First-principles data

Ti2Pt2GeSi [P-4m2]
functional: GGA-PBEsol
remark: doubtful
mean electron mass: 0.55 m_e

Li3Sb [Fm-3m], +1.6% uniaxial strain along [110], other dimensions held
functional: PET-OMat-S+D3(BJ) (machine-learned potential)
energy relative to the unstrained cell: 1.232 meV/atom
uniaxial stress, positive in tension: 1.487 GPa